{"compound": "RbSbF4 (151) surface", "space_group": "Ama2", "method": "r²SCAN", "specific surface energy [J m⁻²]": 0.23}
{"compound": "Mg3As2", "space_group": "Ia-3", "system": "temperature: 300", "method": "Boltzmann equation in PET-MAD, on a structure that the potential relaxed and DFT didn't", "off-diagonal share of the lattice thermal conductivity at 300 K in an MLIP-based BTE calculation [%]": 8.97, "proportion of heat-carrying phonon scattering due to 4-phonon interactions at 300 K (Peierls-Boltzmann equation, machine-learning force field) [%]": 3.8, "cutoff MFP giving half of the total lattice thermal conductivity at 300 K by the BTE with a machine-learned force field [nm]": 82.2, "lattice thermal conductivity along the a axis at 300 K from the Boltzmann transport equation with a machine learning interatomic potential [W/(m K)]": 4.84, "κ_lat along the b axis at 300 K from the phonon Boltzmann equation with a machine-learned potential [W/(m K)]": 4.84, "lattice contribution to the c-axis thermal conductivity at 300 K from Boltzmann transport theory with a machine learning potential (MLP) [W/(m K)]": 4.84}